First-principles data

Formula, Symmetry, System, Theory, Remark, Result
C6H13ClN2, "Cmc21, orthorhombic", at 3 GPa, rVV10, without LO-TO splitting, top zone-centre optical mode 3124 cm-1
Cu2CdSiS4, "Aem2, orthorhombic", -, r2SCAN+SOC, -, electronic DOS in a window of about ±0.4 eV centered on the Fermi energy 0.207 states/eV per atom
HfNi6Ge6, P6/mmm, -0.75% biaxial strain in the (0001) plane, HSE12s+SOC, -, calculated E_g 0.0 eV
Ga4Se3S, "P63mc, hexagonal", at 1.5 GPa, HSE06+D3, -, atomic volume 23 Å3/atom